Simulation summary

## CoPt(11$\bar{2}$0) in R$\bar{3}$m, slab thickness = 6.6 Å
DFT (LDA) results
mean distance to the nearest neighbour: 2.475 Å
distance between the film's outermost nuclei: 5.215 Å
shortest distance between two atoms: 2.364 Å

## wurtzite magnesium telluride(11$\bar{2}$0) in P6$_3$mc, slab thickness = 9.2 Å
DFT-r2SCAN results
electron affinity: 2.9 eV